Compound & Symmetry & System & Method & Remark & Result \\
\hline
BaSnO2S & P4/mmm & - & MACE-MPA-0 (machine-learned potential) & - & shear modulus (Hill average) 47.79 GPa; Young's modulus (Hill average) 117.3 GPa; elastic constant C11 156.6 GPa; elastic constant C12 77.91 GPa; elastic constant C13 26.89 GPa; elastic constant C33 102.1 GPa \\
ScAlO3 & R32 & -0.75% biaxial strain in the (10-10) plane & PBE & - & energy relative to the unstrained cell 1.371 meV/atom; mean in-plane stress, positive in tension -2.681 GPa \\
ordered Sn0.5Si0.5O2 & Cmmm & -2% biaxial strain parallel to (001) & PBE & - & lowest optical phonon at the zone centre (negative if imaginary) 130.6 cm⁻¹; mean electronic relative permittivity 4.120 \\
ordered Sn0.25Si0.25Ge0.5 & Cm & - & LDA & - & volume 24.0 Å³/atom \\
cobalt antimony sulfide & P213 & -1.6% biaxial strain parallel to (001) & PBEsol & without LO-TO splitting & highest zone-center phonon frequency 364 cm-1 \\
InBNSb & P3m1 & - & SevenNet-0 (machine-learned potential) & doubtful: it relaxed to a cell whose proportions differ from the given one's by over 8% & shear modulus (Hill average) 18.63 GPa; Young's modulus (Hill average) 50.83 GPa; elastic constant C11 84.22 GPa; elastic constant C12 53.03 GPa; elastic constant C13 42.56 GPa; elastic constant C33 120.6 GPa \\
Sn2ZrPb3O9 & Amm2 & - & PBEsol & - & formation energy -1.86 eV/atom \\
WMoS4 & - & sheet, -1% biaxial strain in its plane & PET-OMat-S (machine-learned potential) & - & energy relative to the unstrained cell 2.834 meV/atom; mean in-plane stress, positive in tension -1.598 N/m \\